First-principles data

CoMnIO6 (space group P-31c, trigonal) / r2SCAN+U / magnitude of the Mn quadrupole coupling constant 12.2 MHz / Mn NQR frequency ν_NQR (highest line) 3.67 MHz / principal component of the electric field gradient at the iodine site 4.39 ×10²¹ V/m² / I-site field-gradient asymmetry parameter 0.00 / magnitude of the I quadrupole coupling constant 73.1 MHz / I NQR frequency ν_NQR (highest line) 21.9 MHz
LaNi4Pd (space group Cmmm, orthorhombic) / DFT (r2SCAN) / elastic stiffness C44 44.0 GPa / elastic stiffness C55 70.8 GPa / elastic stiffness C66 56.0 GPa
scheelite-type holmium lithium fluoride / DFT (r2SCAN) / hole eff. mass (ab plane) 15 m_0 / effective hole mass along the crystallographic c axis 6.5 m_0
Zn15In (space group P-6m2, hexagonal) / DFT (r2SCAN) / enthalpy of formation 0.0 eV/atom
K2Bi2SeS3 (space group P1, triclinic) / r2SCAN+rVV10 / enthalpy of formation -0.9 eV/atom
K2BiF8 (space group C2/m) / DFT (r2SCAN) / number of 3p electrons per potassium atom in filled states 6.0 / K 3p-band center vs. VBM (occupied states) -9.71 eV / number of 6s electrons per bismuth atom in filled states 0.9 / Bi 6s-band center vs. VBM (occupied states) -8.88 eV / number of 6p electrons per bismuth atom in filled states 0.8 / Bi 6p-band center vs. VBM (occupied states) -4.53 eV
YRuGa2 (space group Pnma, orthorhombic) / DFT (r2SCAN) / elastic stiffness C11 164 GPa / elastic stiffness C12 84.0 GPa / elastic stiffness C13 103 GPa / elastic stiffness C22 178 GPa / elastic stiffness C23 98.1 GPa / elastic stiffness C33 139 GPa
SrMgIn6 (space group P4/mmm, tetragonal) / DFT (r2SCAN) / colour parameter L* 87 / a* coordinate in CIELAB color space 0.00 / yellowness (b*) 0.00 / chroma (C*ab) 0.00
β-technetium(III) chloride / r2SCAN+rVV10 shifted to the HSE06 gap / theoretical offset of the absorption onset above the band gap 0.06 eV / direct optical absorption onset E_onset at 10 μm⁻¹ 1.83 eV / limiting efficiency of a 0.5-micrometre-thick solar cell based on the direct absorption spectrum 25.7 %
Mg16Al13 (space group Cm, monoclinic) / DFT (r2SCAN) / Al 3p partial density of states at the Fermi level per eV per Al atom 0.31
K4MnMo3O12 (space group P-1, triclinic) / r2SCAN+U / number of 3p electrons per potassium atom in filled states 6.0 / K 3p-band center vs. VBM (occupied states) -12.47 eV / number of 3d electrons per manganese atom in filled states 5.1 / Mn 3d-band center vs. VBM (occupied states) -2.27 eV / number of 4d electrons per molybdenum atom in filled states 3.4 / Mo 4d-band center vs. VBM (occupied states) -4.85 eV
CsRhS2 (space group R-3m, rhombohedral) / r2SCAN shifted to the HSE06 gap / theoretical offset of the absorption onset above the band gap 0.20 eV / direct optical absorption onset E_onset at 10 μm⁻¹ 2.58 eV / α_dir(589 nm) 0.00 per μm / limiting efficiency of a 0.5-micrometre-thick solar cell based on the direct absorption spectrum 14.3 %
Ca5Ag4 (space group C2/m, monoclinic) / DFT (r2SCAN) / average QTAIM atomic volume of Ca 17.8 Å3 / average QTAIM atomic volume of Ag 42.3 Å3
Hg2NpBr4 (space group P-1, triclinic) / r2SCAN+U / Br 4p-band center vs. VBM (occupied states) -2.55 eV
CsInP2O7 (space group P21/c) / r2SCAN with spin–orbit coupling / valence-band spin splitting 0.00 meV / k-linear spin-splitting coefficient of the valence band 0.00 eV Å / conduction band spin-splitting energy 0.00 meV / spin-splitting parameter α of the conduction band 0.00 eV Å
Hf2MnRh (space group P4/mmm, tetragonal) / DFT (r2SCAN) / optical dielectric constant (real part, 633 nm) 9.5 / ε2 at 633 nm 22
CrZn15 (space group P-6m2, hexagonal) / DFT (r2SCAN) / enthalpy of formation 0.0 eV/atom
C2PCl9 (space group R-3m, rhombohedral) / r2SCAN+rVV10 / Bader partial charge averaged over C sites 0.17 e / Bader partial charge averaged over P sites 2.14 e / Bader partial charge averaged over Cl sites -0.28 e
silver antimony diselenide (space group Cm, monoclinic), 121Sb Mössbauer resonance / r2SCAN+rVV10 / Sb isomer shift δ (vs. InSb) -4.90 mm/s / quadrupolar coupling constant at the Sb nucleus 7.08 mm/s / principal component of the electric field gradient at the antimony site -16.2 ×10²¹ V/m² / Sb-site field-gradient asymmetry parameter 0.06
ScTaC (space group Pmmn, orthorhombic) / DFT (r2SCAN) / reflectance at 450 nm 38 % / reflectance at 550 nm 43 % / reflectance at 633 nm 52 % / reflectance at 650 nm 52 %
Ba3TbInS6 (space group R-3c, rhombohedral) / r2SCAN+rVV10 (remark: 4f levels left out) / theoretical energy band gap 2.9 eV
BaMg2MnTe4 (space group Cmcm, orthorhombic) / r2SCAN+rVV10 / number of 5p electrons per tellurium atom in filled states 5.2 / Te 5p-band center vs. VBM (occupied states) -2.07 eV
Y2ScZnN (space group P4/mmm, tetragonal) / DFT (r2SCAN) / imaginary part of the interband dielectric function at 0.5 eV 12 / imaginary part of the interband dielectric function at 0.75 eV 17 / imaginary part of the interband dielectric function at 1 eV 17 / imaginary part of the interband dielectric function at 1.25 eV 15 / imaginary part of the interband dielectric function at 1.5 eV 16 / imaginary part of the interband dielectric function at 2 eV 16
Nd5Ni6In11 (space group Cmmm, orthorhombic) / DFT (r2SCAN) / Nd 5d partial density of states at the Fermi level per eV per Nd atom 0.44 / Ni 3d partial density of states at the Fermi level per eV per Ni atom 0.47 / In 5s partial density of states at the Fermi level per eV per In atom 0.032 / In 5p partial density of states at the Fermi level per eV per In atom 0.19